DFT results

Task: estimate the DFT (PBEsol) result for rhombohedral InGaZnO₄ (R3m, #160) (uniaxially strained by -1% along [0001]) (remark: without LO-TO splitting).
Answer: highest zone-center phonon 635 cm⁻¹